Calculated properties

According to HSE, tetragonal In₃NSb₂ (space group I-4m2) has a density of states within about 0.4 eV of the Fermi level of 0.140 states/eV per atom.
According to GGA-PBEsol, Cd_Au in tetragonal MnPd₉Au₂ intermetallic (space group P4/mmm) (sublattice concentration 1/8) has a density of states within about 0.4 eV of the Fermi level of 1.083 states/eV per atom, a spin polarisation near the Fermi level of 5.16 %, a net spin moment of the cell of 20.61 μB and a largest spin moment on one atom of 3.933 μB.
According to GGA-PBEsol, As substituting for P (next to 4 In) in In4AlP4Sb (space group I-4m2) (1 in 12) has a density of states within about 0.4 eV of the Fermi level of 0.046 states/eV per atom.
At the BEEF-vdW level, orthorhombic Ta₈CaPd₇ intermetallic (space group Amm2) (distant dopant pair) shows a density of states within about 0.4 eV of the Fermi level of 0.828 states/eV per atom.
At the r²SCAN+SOC level, Bi_Ti (7-fold site) in tetragonal Ti₅Se₄ (titanium selenide) (space group I4/m) (20% Bi substitution) shows a density of states within about 0.4 eV of the Fermi level of 0.705 states/eV per atom.
According to r²SCAN, Ca_Zr (8-fold site) in Mn5Si3-type Zr₅Si₃ (space group P6₃/mcm) (5% Ca substitution) has a density of states within about 0.4 eV of the Fermi level of 0.508 states/eV per atom.
At the GGA-PBEsol level, monoclinic CaY₅Se₆ (calcium yttrium selenide) (space group C2/m) shows a density of states within about 0.4 eV of the Fermi level of 0.425 states/eV per atom.
At the HISS level, Cr substituting for Mn in MnFe4B2P (space group Fmmm) (1 in 4) shows a density of states within about 0.4 eV of the Fermi level of 0.246 states/eV per atom, a spin polarisation near the Fermi level of -17.13 %, a net spin moment of the cell of 48.74 μB and a largest spin moment on one atom of 3.261 μB.